{"formula": "CaYRhGe₂", "sg": "C2/m", "xc": "DFT (r2SCAN)", "number of 4p electrons per germanium atom in filled states": 3.2, "DOS-weighted average of E − EF over occupied Ge 4p states [eV]": -2.64}
{"formula": "V₃O₂F₅", "sg": "Immm", "xc": "r2SCAN+U", "number of 3d electrons per vanadium atom in filled states": 3.0, "DOS-weighted average of E − E_VBM over occupied V 3d states [eV]": -2.37, "number of 2p electrons per oxygen atom in filled states": 5.0, "DOS-weighted average of E − E_VBM over occupied O 2p states [eV]": -3.82, "number of 2p electrons per fluorine atom in filled states": 5.6, "DOS-weighted average of E − E_VBM over occupied F 2p states [eV]": -5.50}
{"formula": "C₂₂H₂₃ClN₂O₃", "sg": "P1", "xc": "r2SCAN+rVV10", "number of 2p electrons per carbon atom in filled states": 2.7, "DOS-weighted average of E − E_VBM over occupied C 2p states [eV]": -5.51, "number of 1s electrons per hydrogen atom in filled states": 0.7, "DOS-weighted average of E − E_VBM over occupied H 1s states [eV]": -5.65, "number of 2p electrons per oxygen atom in filled states": 4.2, "DOS-weighted average of E − E_VBM over occupied O 2p states [eV]": -4.84}
{"formula": "Sr2AuZn", "sg": "Amm2", "xc": "DFT (r2SCAN)", "number of 5d electrons per gold atom in filled states": 9.9, "DOS-weighted average of E − EF over occupied Au 5d states [eV]": -4.76, "number of 3d electrons per zinc atom in filled states": 10, "DOS-weighted average of E − EF over occupied Zn 3d states [eV]": -7.50}
{"formula": "FeZnGe₄", "sg": "I4/mcm", "xc": "DFT (r2SCAN)", "number of 4p electrons per germanium atom in filled states": 2.7, "DOS-weighted average of E − EF over occupied Ge 4p states [eV]": -4.49}
{"formula": "YAgIn", "sg": "P6̄m2", "xc": "DFT (r2SCAN)", "number of 5p electrons per indium atom in filled states": 2.6, "DOS-weighted average of E − EF over occupied In 5p states [eV]": -2.20}
{"formula": "BaLaMnN₄", "sg": "P2₁/m", "xc": "DFT (r2SCAN)", "number of 3d electrons per manganese atom in filled states": 5.0, "DOS-weighted average of E − E_VBM over occupied Mn 3d states [eV]": -3.81, "number of 2p electrons per nitrogen atom in filled states": 4.0, "DOS-weighted average of E − E_VBM over occupied N 2p states [eV]": -2.10}
{"formula": "Ta4Pt5Ge5", "sg": "I-4", "xc": "DFT (r2SCAN)", "number of 5d electrons per tantalum atom in filled states": 3.8, "DOS-weighted average of E − E_VBM over occupied Ta 5d states [eV]": -2.68, "number of 5d electrons per platinum atom in filled states": 8.7, "DOS-weighted average of E − E_VBM over occupied Pt 5d states [eV]": -4.32, "number of 4s electrons per germanium atom in filled states": 1.5, "DOS-weighted average of E − E_VBM over occupied Ge 4s states [eV]": -8.53}